## GdAu₆Si₂ (P4/mmm)
PBEsol+SOC results
remark: doubtful
density of states within about 0.2 eV of the Fermi level: 0.418 states/eV per atom

## TiPtGe (P4/nmm), +2.25% biaxial strain in the (001) plane, other dimensions held
PET-OMAD-S (machine-learned potential) results
energy relative to the unstrained cell: 16.25 meV/atom
mean in-plane stress, positive in tension: 6.126 GPa